{"formula": "PtNi2Si4", "sg": "R-3m", "xc": "MACE-MPA-0 (machine-learned potential)", "formation energy from the elements [eV per atom]": -0.49}
{"formula": "tetragonal Sr₅Sb₂OTe", "sg": "P4/mmm", "xc": "r2SCAN+rVV10", "formation energy from the elements [eV per atom]": -1.87}